Computed values

Within transition-state theory on rev-vdW-DF2//r2SCAN+rVV10, the reaction SiCl3* → SiCl2* + Cl* (decomposition of an adsorbed fragment; the group's Cl moves to a surface Si atom that is two bonds from its site, and its Si atom bonds to a surface Si atom that is two bonds from its site) at the two atoms of one dimer (Si-SiCl3 and Si-Cl) on otherwise bare Si(001)-(2×1) (periodic surface cell, 2.36 nm²) (remark: r2SCAN+rVV10 missed its lab check on barriers; a state with two lone dangling bonds may have a lower, spin-polarized form) is found to have a lg(k/s⁻¹) at 400 °C of 7.2, a lg(k/s⁻¹) at 600 °C of 8.6, a lg(k/s⁻¹) at 800 °C of 9.4 and a lg(k/s⁻¹) at 1000 °C of 10.0.

Within transition-state theory on r2SCAN+rVV10, the reaction BCl2* → BCl* + Cl* (decomposition of an adsorbed fragment; the group's Cl moves to a surface Si atom that is two bonds from its site, and its B atom bonds to a surface Ge atom that is two bonds from its site) at the two atoms of one dimer (Si-BCl2 and Si-Cl) on otherwise clean pseudomorphic Si0.5Ge0.5(001)-2×1 on Si (−2.0% in-plane strain) (periodic surface cell, 2.36 nm²) (remark: this method missed its lab check on barriers; a state with two lone dangling bonds may have a lower, spin-polarized form; one random arrangement of the alloy) is found to have a log10(k/s⁻¹) from the start of the reaction path at 400 °C of 7.6, a log10(k/s⁻¹) from the start of the reaction path at 600 °C of 8.8, a log10(k/s⁻¹) from the start of the reaction path at 800 °C of 9.5 and a log10(k/s⁻¹) from the start of the reaction path at 1000 °C of 10.0.

The reaction Sn-O-H* + Hf(NMe2)4 → Sn-O-Hf(NMe2)3* + HNMe2 (next cycle's ligand exchange; following O-H* + SnCl4 → O-SnCl3* + HCl and then O-SnCl3* + H2O → O-SnCl2(OH)* + HCl and then O-SnCl2(OH)* + H2O → O-SnCl(OH)2* + HCl and then O-SnCl(OH)2* + H2O → O-Sn(OH)3* + HCl; the grafted Sn is bonded to one O and one OH of the surface) on SiO2(101) surface (α-cristobalite) bearing 4.9 OH/nm² as single silanols (periodic surface cell, 1.63 nm²) was studied in transition-state theory on RPBE//r2SCAN+rVV10 (remark: r2SCAN+rVV10 missed its lab check on barriers; a lower path may exist; other bonds change too; the products lie above the transition state), where its log10[k(100 °C)/s⁻¹], starting from the adsorbed state equals 11.2, its log10[k(200 °C)/s⁻¹], starting from the adsorbed state equals 11.6, its log10[k(300 °C)/s⁻¹], starting from the adsorbed state equals 11.8 and its log10[k(400 °C)/s⁻¹], starting from the adsorbed state equals 11.9.